Calculated properties

## a-InGaZnO4, Ga atom (bonded to 4 O; 3.88 Å from the defect) at interstitial H (charge -1; as a hydroxyl; nearest metals In at 2.5 Å, In at 2.5 Å, In at 2.6 Å, Zn at 2.9 Å and Ga at 3.1 Å)
LAK on r2SCAN geometries results
remark: such values missed their lab check; a learned potential made the glass; metals trap two of the electrons, and in HSE06 such forms are almost never as stable as charge +1; includes a lasting rearrangement of the glass
C_Q (e²qQ/h) of ⁷¹Ga: 12.0 MHz

## α-cristobalite SiO2(101) slab terminated by 4.9 single Si–OH groups per nm² of surface, etch step (*O)3Si(OCH3) + HF(g) + H2O(g) → (*O)3SiF + CH3OH(g) + H2O(g) (HF replacing OCH3, with H2O as the proton's relay), cell area 1.63 nm²
transition-state theory on HSE06-D3(BJ)//r2SCAN+rVV10 with a CCSD(T) cluster correction results
remark: r2SCAN+rVV10 missed its lab check on barriers
log10 of the elementary-step rate constant in s⁻¹ from the adsorbed state at T = 25 °C: -12.4
log10 of the elementary-step rate constant in s⁻¹ from the adsorbed state at T = 250 °C: -2.5
log10 of the elementary-step rate constant in s⁻¹ from the adsorbed state at T = 600 °C: 2.7

## O diffusion toward the bulk at the Rh(111) surface, most weakly bound O adatom at a coverage of 10.6 atoms/nm² (6 per cell), the rest remaining adsorbed, from its most stable surface site to its most stable subsurface site within 2.15 Å of the surface
RPBE + harmonic transition-state theory on rescaled rev-vdW-DF2 geometries and vibrations results
remark: not checked against measurements; the saddle leads to a state with a displaced host atom
log₁₀ k (T = 200 °C, k in s⁻¹): -8.8
log₁₀ k (T = 300 °C, k in s⁻¹): -5.0
log₁₀ k (T = 400 °C, k in s⁻¹): -2.3

## clean (0001) facet of Ru, reaction HfCp(NMe2)3 → Hf(C5H5)(NMe2)2* + NMe2* (HfCp(NMe2)3 = (cyclopentadienyl)tris(dimethylamido)hafnium) at a full inhibitor layer of methanesulfonic acid (bound by MeSO3H → CH3SO3* + ½ H2; 5.7 per nm²), less one molecule per cell,, supercell area 1.57 nm², p_gas = 10 Pa
transition-state theory on r2SCAN+rVV10 results
remark: not checked against measurements; a structure isn't fully relaxed; from a constrained structure, not a true saddle; the inhibitors move aside, over an unknown barrier; with estimated vibrations
log10 of the prefactor of the reaction from the adsorbed state in s⁻¹ at 250 °C: 8.4
log10(k/s⁻¹) from the adsorbed state at 250 °C: -31.2

## reaction Mo(CH2CHCH2)Cp(CO)2* → Mo(CH2CHCH2)Cp(CO)* + CO* on Mo(110) precovered with 4.6 H per nm², supercell area of 1.75 nm²
harmonic transition-state theory on r2SCAN+rVV10//rev-vdW-DF2 results
remark: the same calculation in rev-vdW-DF2 missed its lab check on clean surfaces' barriers; a bond is so stretched that an adsorbate may be little more than its pieces; an adsorbed state may be short-lived; may be too fast, as any rise to the separated fragments isn't counted
log10 kf(200 °C) in s⁻¹: 8.9
log10 kf(300 °C) in s⁻¹: 9.5
log10 kf(400 °C) in s⁻¹: 9.9

## wurtzite ZnO with Ga on 4.17% of the cation sites and compensating vacancies on 2.08% of the cation sites, stress-free, one quasi-random Zn45Ga2O48 cell
HSE06 results
remark: not checked against measurements
longitudinal acoustic velocity along c (open circuit): 6.29 km s⁻¹

## gas-phase dissociative electron attachment e⁻ + GeMeCl3 → GeCl3⁻ + CH3
ωB97M-V//ωB97X-D3(BJ) results
remark: not checked against measurements
thermodynamic threshold (T = 0 K): -0.53 eV

## AlH(N(CH3)2)2(ads) on Al3Sc(111) with Al/Sc surface termination
rev-vdW-DF2 results
remark: this method missed its lab check on binding energies
free energy of adsorption with harmonic vibrational contributions at 200 °C and 10 Pa: -0.69 eV
free energy of adsorption with harmonic vibrational contributions at 300 °C and 10 Pa: -0.40 eV
free energy of adsorption with harmonic vibrational contributions at 400 °C and 10 Pa: -0.12 eV

## amorphous Si36N22C28H54 (SiCN:H, [H] = 39 at.%), reaction Si-N + NH3 → Si-NH2 + H-N of one molecule with one Si-N bond, at one 1.79 Å bond picked for a low product, with the attacked Si bonded to 4 N, and the leaving N to 3 Si at angles of 112° and 127° to the bond, at the transition state
r2SCAN+rVV10 results
remark: the glass is a bond-switching model
imaginary frequency ν‡ with the rest of the glass network frozen: 1420 cm^-1
leaving-group distance d(Si–N_lg) at the attacked Si: 1.98 Å
separation between the Si under attack and the incoming molecule's N: 1.83 Å
d(N_molecule–H_transferred): 1.40 Å
N(leaving)–H(transferred) distance: 1.27 Å

## hexagonal boron nitride, Ti interstitial, using elemental reference phases for the atomic chemical potentials
r2SCAN+rVV10 with HSE06 band edges results
remark: a lower state may be missing; not checked against measurements
defect formation energy E^f for a mid-gap Fermi level: 2.42 eV
preferred defect charge q with the electron chemical potential at mid-gap: 1 e

## bare W(110), surface W atom (bonded to 10 W, and to S of the adsorbate; 0.1 Å above the adsorbate-free surface's top heavy atom; one of 2 alike) beside intact adsorbed EtSH, coverage 0.88 per nm²
r2SCAN ΔSCF on r2SCAN+rVV10 geometries results
remark: its lab check passed, but had no case like this; at best metastable, as a reacted form is lower
W 4f7/2 core-level binding energy (CLBE, Fermi-level reference, aligned to one measured peak): 31.19 eV
W 4f7/2 binding energy shift relative to the substrate peak: -0.20 eV
W 4f7/2 XPS shift due to initial-state effects, measured from the substrate's own peak: -0.07 eV
core-hole screening contribution to the W 4f7/2 BE shift relative to the substrate signal: -0.13 eV

## silicon carbide (SiC) (space group P63mc, No. 186), Si-site V at the Si-core 90° partial (Shockley type, basal plane), 4H polytype, Burgers vector 1/3⟨1-100⟩, line along ⟨11-20⟩, glide plane (0001), core structure: glide set, with the double-period reconstruction, one defect per 12.3 Å of line
dielectric-dependent r2SCAN hybrid on r2SCAN geometries results
remark: the same calculation in r2SCAN missed its lab check in Si
defect–dislocation interaction energy at defect charge q = 0, with attraction counted as positive: 0.90 eV

## rutile TiO2 (111)[1-10] symmetric tilt grain boundary
PBEsol results
remark: from thin grains and few k-points, so it can be tenths of an eV off; the two grains' band edges are offset, which narrows the gap; may depend on the cell's size
energy of the highest occupied state relative to the bulk valence-band top: -0.13 eV
lowest empty level relative to the bulk CBM: 0.08 eV

## zinc blende gallium arsenide, Na interstitial, q = +1, defect density 1×10²⁰ cm⁻³, without phonon-carrier scattering
PBEsol (partly with r2SCAN force constants) + T-matrix and Boltzmann transport results
remark: the same calculation in r2SCAN missed its lab check on dopants that give free carriers; the defect's scattering is probably a little low
phonon thermal conductivity kph at 300 K for a Casimir length of 20 nm: 4.90 W/m·K
phonon thermal conductivity kph at 300 K for a Casimir length of 100 nm: 10.1 W/m·K
phonon thermal conductivity kph at 300 K for a Casimir length of 1000 nm: 19.1 W/m·K

## 1T-hafnium disulfide, P at the S position
DD-RSH-CAM results
remark: this method missed its lab check
E(-/0) - E_VBM: 0.67 eV
E_CBM - E(-/0): 1.37 eV

## perovskite SrTiO3 with 1 Ti replaced by Zr in a supercell of 4 formula units, (111) film at -2% biaxial strain, space group P1, pseudocubic axes a ≤ b ≤ c, single domain at 0 K and fixed strain
r2SCAN+rVV10 with PBEsol's Born charges and ε∞ results
remark: this method missed its lab check; for one orientation of the dopants; the cell is polar, so this may be a frozen ferroelectric's response; omits the quantum motion that keeps real SrTiO3 non-polar
smallest principal static dielectric constant εs,min: 55.3
middle principal value of the diagonalised static permittivity tensor: 180
highest principal value of the static permittivity tensor: 332

## amorphous In-Ga-Zn-O (In:Ga:Zn = 5:1:6), Zn atom (bonded to 4 O; 3.85 Å from the defect) at an O vacancy holding one H (charge +1; as H on metal; the missing O was bonded to 1 In, 1 Ga and 1 Zn; nearest metals Ga at 1.8 Å, In at 2.0 Å, Zn at 2.8 Å, In at 3.4 Å and Zn at 3.7 Å)
LAK on r2SCAN geometries results
remark: such values missed their lab check; a learned potential made the glass; the sign means little, as η is near 1
nuclear quadrupole coupling constant C_Q of ⁶⁷Zn: 14.6 MHz

## β-Si3N4(0001) slab covered with 6.0 F/nm² and 6.0 NH/nm², etch step (*N)2(*NH)SiF + H2O(g) → (*N)2SiF(OH)···*NH2 (H2O adding across the Si-N back bond (to *NH)), cell area 1.50 nm²
RPBE//r2SCAN+rVV10 results
remark: r2SCAN+rVV10 missed its lab check on barriers
barrier height ΔE‡ above the adsorbed pre-reaction complex: 1.94 eV
relative TS energy (separated reactants = 0): 1.89 eV
reverse activation barrier: 0.65 eV

## bare Cu(111), O atom (bonded to H, and to 3 Cu of the surface) of intact adsorbed OH, coverage 1.14 per nm²
RPBE ΔSCF on r2SCAN+rVV10 geometries results
remark: not checked against measurements
O 1s CLS relative to O coordinated to 2 H in an isolated H2O molecule, with the pre-adsorption surface work function added: -4.12 eV

## wz-AlN with a cation-site Gd concentration of 33.3%, (0001) thin film, in-plane biaxial strain +1%, one Al32Gd16N48 quasirandom supercell, homogeneous ferroelectric switching along the path through the planar h-BN-like configuration
HSE06 on r2SCAN+rVV10 geometries results
remark: not checked against measurements
ferroelectric switching energy barrier: 321.7 meV per formula unit

## bare cubic TaN(100), distorted, O atom (bonded to H and O; donating an H bond to N) of intact adsorbed H2O2, coverage 0.65 per nm²
PBEsol ΔSCF on r2SCAN+rVV10 geometries results
remark: not checked against measurements; the thin slab distorts; the surface is metastable, as it has a lower form; the slab is probably too thin, so it may be 0.4 eV off; at best metastable, as a reacted form is lower
O 1s core-electron binding energy shift (ΔCEBE) relative to O bonded to H and O in the free H2O2 molecule, corrected by adding the adsorbate-free surface's work function: -5.61 eV

## aqueous conversion of [Co(CH2N5)(H2O)5]⁺ (octahedral, quartet, ligand bound by 1 ring N) to [Co(CH2N5)(H2O)4]⁺ (trigonal bipyramidal, quartet, ligand bound by 1 ring N), balanced by liquid water; ligand, in any protonation state: 5-aminotetrazolate
ωB97M-V/SMD//B3LYP-D4 with no outer waters results
remark: not checked against measurements
standard-state Gibbs free energy change (25 °C): 21.4 kJ/mol

## Ga-doped tetragonal (P42/nmc) ZrO2 with Ga on 6.25% of cation sites and compensating vacancies on 1.56% of O sites, εxx = εyy = 0% referred to the polar phase's (111) plane, this phase's own lowest-energy orientation, one SQS realization, Zr30Ga2O63
PBEsol results
remark: not checked against measurements
calculated band-gap energy (counting any defect levels): 3.95 eV

## aqueous Ti-O scission with H2O2 as the etching species (no O-O cleavage, Ti(OH)3-OTi(OH)3 cluster for TiO2), 3 extra explicit H2O, [etchant] = 1 M, incoming ligand coordinates to the metal first
r2SCAN-D4/SMD//B3LYP-D4 results
remark: this method missed its lab check; the change with temperature is unreliable; the metal has fewer neighbors than in many solids, so may react far more easily than its film; the metal may hold too few waters; ωB97M-V's barriers on metals are below measured ones; forms with a further bridge, which can be much lower, were left out
log10 k (Eyring, per bond, k in s⁻¹, 80 °C, 1 M etchant): 5.5